Calculated properties

compound & space group & method & result & experimental value \\
\hline
CaScAl₂ intermetallic & No. 123 & DFT-r2SCAN & worst-axis ρ0λ 16.5 ×10⁻¹⁶ Ω m² & - \\
Ti₆Pt₇Al₁₆ intermetallic & No. 225 & DFT-r2SCAN & Ti 3d projected DOS at the Fermi level (states/eV per Ti atom) 0.71; Pt 5d projected DOS at the Fermi level (states/eV per Pt atom) 0.11; Al 3p projected DOS at the Fermi level (states/eV per Al atom) 0.19 & - \\
Rb2NaMgBr5 & Cmc21 & r2SCAN+rVV10 & mean Bader charge on rubidium atoms 0.84 e; mean Bader charge on sodium atoms 0.86 e; mean Bader charge on magnesium atoms 1.72 e; mean Bader charge on bromine atoms -0.85 e & - \\
Co₂MnO₂₄P₆V₃ & No. 1 & r2SCAN+U & mean Bader charge on cobalt atoms 1.52 e; mean Bader charge on manganese atoms 1.99 e; mean Bader charge on vanadium atoms 2.24 e; mean Bader charge on phosphorus atoms 3.90 e; mean Bader charge on oxygen atoms -1.47 e & - \\
barium mercury fluoride (BaHg₂F₈) & No. 97 & DFT-r2SCAN & E_form -2.06 eV per atom & - \\
CeBr2Cl & P21/m & r2SCAN+U & energy separation between the spin-up and spin-down valence band maxima 0.69 eV; absolute difference between majority- and minority-spin CBM energies 0.89 eV & - \\
YPtGa3 & I4mm & DFT-r2SCAN & DOS at EF with SOC 0.38 per eV per atom & - \\
Cs2AgBiBr6 & Fm-3m & r2SCAN+rVV10 & incompressibility 28 GPa & bulk modulus 27.3 GPa \\
ZrTaMn₄ intermetallic & No. 160 & DFT-r2SCAN & DOS at EF with SOC 0.64 per eV per atom; cohesion energy calculated with SO coupling 4.40 eV per atom & - \\
CaCu2Zn & P63/mmc & DFT-r2SCAN & absorptive part of the interband relative permittivity at 3 eV 3.7; absorptive part of the interband relative permittivity at 5 eV 4.6 & - \\
Ca₄Mg₃Cu intermetallic & No. 123 & DFT-r2SCAN & electric field gradient (EFG) Vzz at copper nuclei -0.24 ×10²¹ V/m²; quadrupole asymmetry parameter for copper 0.00; magnitude of the Cu quadrupole coupling constant 1.26 MHz; highest pure quadrupole resonance frequency of copper 0.632 MHz & - \\
KAg2F4 & C2/c & DFT-r2SCAN & density of states effective mass for electrons 9.5 m_e; NC (300 K) 7.3e+20 cm^-3; separation between the lowest conduction band and the next one of the same spin 0.01 eV; mh 28 m_e; hole DOS mass mdh 20 m_e; valence-band effective DOS at 300 K 2.2e+21 cm^-3 & - \\
Pt₂Bi₃ intermetallic & No. 167 & r2SCAN+rVV10 & number of electrons in occupied 5d states per Pt atom 9.0; normalized first moment of the occupied Pt 5d projected density of states about EF -3.51 eV; number of electrons in occupied 6s states per Bi atom 1.9; normalized first moment of the occupied Bi 6s projected density of states about EF -11.12 eV; number of electrons in occupied 6p states per Bi atom 3.1; normalized first moment of the occupied Bi 6p projected density of states about EF -3.33 eV & - \\
Pd₂Pt₃Cu₃ intermetallic & No. 12 & DFT-r2SCAN & absorptive part of the interband relative permittivity at 3 eV 12; absorptive part of the interband relative permittivity at 5 eV 5.1 & - \\
Ag₃Cl₂CoF₆ & No. 2 & r2SCAN+U & me* 3.30 m_e & - \\
cesium hydride (CsH) & No. 63 & DFT-r2SCAN & non-SOC r2SCAN band gap 2.92 eV & CsH (Fm-3m): band gap 4.4 eV (at zero pressure) \\